Within transition-state theory on rev-vdW-DF2//r2SCAN+rVV10, the reaction O-Si(SiCl3)Cl2* + H2O + NH3 → O-Si(SiCl3)Cl(OH)* + NH3·HCl (co-reactant's ligand exchange; following O-H* + Si2Cl6 → O-Si(SiCl3)Cl2* + HCl; the grafted Si is bonded to one O of the surface; SiCl3 = trichlorosilyl) on α-cristobalite SiO2(101) with 4.9 single silanols per nm² (1.63 nm² cell) (remark: r2SCAN+rVV10 missed its lab check on barriers; the products lie above the transition state) is found to have a log10(k/s⁻¹) from the adsorbed state at 100 °C of 9.8, a log10(k/s⁻¹) from the adsorbed state at 200 °C of 10.3, a log10(k/s⁻¹) from the adsorbed state at 300 °C of 10.7 and a log10(k/s⁻¹) from the adsorbed state at 400 °C of 10.9.
a 4-atom Co cluster on hydroxylated monoclinic HfO2(-111), with 2.3 terminal OH and 2.3 bridging OH per nm² (unreacted with the surface) was studied in HSE06+D3(BJ)//r2SCAN+rVV10 (remark: the same calculation in r2SCAN+rVV10 missed its lab check; the program warned about an electronic state), where its energy of the heaped or upright form relative to the flat-lying form equals 0.75 eV.